First-principles data

crystal & system & functional & remark & number of N lattice sites left unoccupied & number of Si lattice sites left unoccupied \\
\hline
trisilicon tetranitride & N PKA, β-Si3N4 structure, off the threefold axes, bonded to 3 Si, 182-atom cell at 0 K, kicked about 3° off [0001], 34° from pointing at a bonded neighbour, on a line that passes 0.1 Å from the N atom 2.9 Å ahead, one trajectory after a recoil of 20.6 eV & r2SCAN molecular dynamics & an atom ends near the limit at which its site counts as vacant & 0.00 & 0.00 \\